Task: estimate the DFT-r2SCAN result for Ga6P2As3Sb (Pmm2).
Answer: unit cell dimension a 4.012 Å, b lattice parameter 12.06 Å and lattice parameter c 5.652 Å

Q: What does DFT-r2SCAN give for tetragonal Ga5PdLa (P4/mmm, tetragonal)?
A: The unit cell dimension a is 4.442 Å and the lattice parameter c is 7.041 Å.

Task: estimate the DFT-PBEsol result for Ce substituting for Ti in rock-salt TiN (Fm-3m) (1 in 16).
Answer: unit cell dimension a 4.266 Å, ⟨d⟩ from the doped site to its 6 NNs 2.255 Å and change in average atomic volume 4.495 %

Task: estimate the DFT-r2SCAN result for Zr on the vanadium site (Zr_V) in tetragonal V2Ti2GeSi (P4mm, tetragonal) (1/8 substitution).
Answer: unit cell dimension a 3.584 Å, lattice parameter c 7.054 Å, ⟨d⟩ from the doped site to its 8 NNs 2.647 Å and change in average atomic volume 3.015 %

Task: estimate the DFT-r2SCAN result for tetragonal Pt7Mo (I4/mmm, tetragonal).
Answer: unit cell dimension a 3.933 Å and lattice parameter c 15.79 Å

Task: estimate the DFT-HSE06 result for tetragonal AgBa2SbO6 (I4/m, tetragonal).
Answer: unit cell dimension a 5.585 Å and lattice parameter c 9.305 Å

Task: estimate the DFT-r2SCAN result for Hg on the Ga site (Hg_Ga) (site 2 of 3) in tetragonal Ga5In2Sb7 (I-4m2, tetragonal) (1/10 substitution).
Answer: unit cell dimension a 4.418 Å, lattice parameter c 44.34 Å, ⟨d⟩ from the doped site to its 4 NNs 2.786 Å and change in average atomic volume 1.031 %

Task: estimate the DFT-r2SCAN result for tetragonal GaAu2Y3 (P4/mmm, tetragonal).
Answer: unit cell dimension a 3.575 Å and lattice parameter c 10.79 Å